First-principles data

monoclinic HfO2 [P21/c], N on O's site next to Sc on Hf's site, charge -1, spin 1/2, on the O site with 4 Hf at a mean 2.20 Å, about C1 symmetry, nucleus: O with 3 Hf at 2.04 to 2.16 Å, 2.78 Å from the atom with the most spin / r²SCAN on HSE06 geometries (remark: this charge is never the stable one; in a test radical the isotropic part was over 25% off the all-electron value) / isotropic ¹⁷O hyperfine constant A_iso -10.5 MHz / anisotropic part b of the ¹⁷O hyperfine interaction (A∥ = a_iso + 2b) -6.23 MHz
distorted cubic TaN(100) without adsorbates, N atom (bonded to 2 C and Hf) of intact adsorbed Hf(NMe2)4, at a coverage of 0.65/nm² / r²SCAN ΔSCF on r²SCAN+rVV10 geometries (remark: not checked against measurements; the thin slab distorts; the surface is metastable, as it has a lower form; the slab is probably too thin, so it may be 0.4 eV off; the hole is probably overscreened in this small cell; a charge-transfer final state, so the main line may lie higher) / N 1s CLS (reference: N bonded to 2 C and Hf in gaseous Hf(NMe2)4, adsorbate-free surface WF added) -0.49 eV / final-state (screening) part of the N 1s shift (relative to N bonded to 2 C and Hf in gaseous Hf(NMe2)4, after adding the adsorbate-free surface's work function) -1.51 eV